DFT results

| crystal | space group | system | observed | method | remark | result |
|---|---|---|---|---|---|---|
| La1 S1 Se1 Y1 | No. 160 | (11-20)-oriented surface, 16.1 Å thick film | - | HSE06 | - | calculated Eg 0.00 eV |
| Hf2Ru | P4/mmm | (110) surface, 4.5 Å film | - | PBEsol | - | WF 3.99 eV |
| Hf2NbGa intermetallic | No. 123 | (110)-oriented surface, 7.3 Å thick film | - | PET-MAD-S 1.6 (machine-learned potential) | - | surface energy 1.98 J m⁻² |
| Cd3S2Se | Immm | neutral S vacancy, 30-atom cell, from the pure elements | - | LDA | doubtful: it includes the strain energy of another functional's geometry | E_f 1.83 eV |
| Ti4AuAsN2 | P-6m2 | - | - | SevenNet-l3i5 (machine-learned potential) | - | volume per atom 13.4 Å^3/atom |
| Ti4AuGa3 intermetallic | No. 123 | - | - | SCAN+rVV10 | - | N(E) within ~0.4 eV of EF 0.717 states/eV per atom |
| Cs4PtO4 | C2/m | - | - | r²SCAN | - | N(E) within ~0.2 eV of EF 1.166 states/eV per atom |
| chalcopyrite AgAlTe2 | - | sulfur-on-tellurium substitution, substitution level 1/16 | - | r²SCAN | - | length of lattice vector a 6.343 Å; c-axis length 11.95 Å; average of the 4 shortest interatomic distances from the doping site 2.464 Å; relative change in mean atomic volume -2.217 % |
| NbWCo6 intermetallic | No. 187 | neutral carbon interstitial defect, supercell of 24 atoms | - | r²SCAN | - | N(E) within ~0.4 eV of EF 0.610 states/eV per atom; degree of spin polarisation around EF -6.85 %; net μ_spin per cell 7.483 μ_B; largest on-site spin moment 0.686 μ_B |
| BaRh2Sb | R-3m | (10-10) surface, 7.8 Å film | - | HSE06 | doubtful: it includes the strain energy of another functional's geometry | surface energy 1.09 J m⁻² |
| Y2CoGa2 intermetallic | No. 12 | - | - | r²SCAN | - | N(E) within ~0.4 eV of EF 0.729 states/eV per atom |
| CdI2-type HfS2 | - | - | a = 3.63, c = 5.86 Å (hexagonal) | r2SCAN+D3(BJ) | - | length of lattice vector a 3.633 Å; c-axis length 5.911 Å |
| MoMnFeAl intermetallic | No. 216 | (110)-oriented surface, 4.1 Å thick film | - | MACE-MPA-0 (machine-learned potential) | - | surface energy 2.14 J m⁻² |
| Rh4NiSi2 | R-3m | Al substituting for Si, 1 in 8 | - | r²SCAN | doubtful: it includes the strain energy of another functional's geometry | ΔE_sub 0.20 eV |
| platinum boride Pt2B | No. 194 | antimony-on-platinum substitution, substitution level 1/16 | - | PBEsol | - | N(E) within ~0.4 eV of EF 0.397 states/eV per atom |
| platinum nickel germanide Pt2NiGe4 | No. 166 | - | - | MACE-MPA-0 (machine-learned potential) | - | volume per atom 16.9 Å^3/atom |
| strontium nickel aluminum germanide Sr3NiAl3Ge2 | No. 157 | - | - | rev-vdW-DF2 | doubtful: the cell isn't fully relaxed | N(E) within ~0.4 eV of EF 0.472 states/eV per atom |
| Ge9Si | I-4 | - | - | HSE06 | - | calculated largest eigenvalue gap in the neighborhood of the Fermi level 0.902 eV; calculated energy separation between the highest filled and lowest empty states 0.902 eV |
| 2H-TaS2 | - | phosphorus-on-sulfur substitution, substitution level 1/16 | - | r2SCAN+rVV10 | doubtful: the cells may differ in a second way, such as a distortion that only some of them made, so their differences needn't come from the stated change | ΔE_sub 2.10 eV |
| Ba2 Co1 Cu2 O2 S1 Se1 | No. 65 | - | - | HSE06 | doubtful: it includes the strain energy of another functional's geometry | heat of formation -1.51 eV per atom |
| Br6 Rb2 Te1 | No. 87 | - | - | HSE06 | - | calculated direct band gap 3.049 eV |
| ordered In0.25Ga0.75Te0.5Se0.5 | No. 8 | - | - | HSE06+D3 | - | volume per atom 29.1 Å^3/atom |
| MnPtSe4 | C2/m | sheet, 1 layer | - | r2SCAN+rVV10 | not the ground state | avg. NN distance rNN 2.489 Å; distance between the outermost atomic planes 2.761 Å; length of lattice vector a 3.617 Å; lattice parameter b 6.224 Å |
| barium lanthanum titanium oxide Ba3LaTi4O12 | No. 123 | neutral barium vacancy (site 2 of 3), 40 atoms per supercell, pure elements as reference | - | HSE06 | doubtful: it includes the strain energy of another functional's geometry | E_f 3.11 eV |